We ran DFT-PBEsol on NaBaSr3Ta3O12 (R-3m) and found that its mean electronic relative permittivity is 4.651, its long-wavelength refractive index (mean over directions) is 2.157 and its birefringence (extraordinary less ordinary index) is -0.005.
When In3Al2GaP6 (#8) is calculated with DFT-r2SCAN, the mean electronic relative permittivity is 8.744 and the long-wavelength refractive index (mean over directions) is 2.957.
We ran SG4 on Ba2Sr2S3O (#139) and found that its mean electronic relative permittivity is 4.854 and its long-wavelength refractive index (mean over directions) is 2.203.
We ran EV93 on YInSe2 (#160) and found that its mean electronic relative permittivity is 8.688, its long-wavelength refractive index (mean over directions) is 2.948 and its birefringence (extraordinary less ordinary index) is 0.259.